First-principles data

melt-quenched amorphous InGaZnO4 (quench rate 3 K/ps), O atom (bonded to 1 In and 2 Ga; 2.92 Å from the defect) at an O vacancy holding two H (charge 0; as two H on metals; the missing O was bonded to 2 In and 1 Ga; nearest metals Ga at 1.9 Å, In at 2.0 Å, In at 2.5 Å, Zn at 3.1 Å and Ga at 3.4 Å) by r²SCAN (remark: such values missed their lab check; a learned potential made the glass) => oxygen-17 quadrupolar coupling C_Q 6.36 MHz, EFG asymmetry parameter η 0.17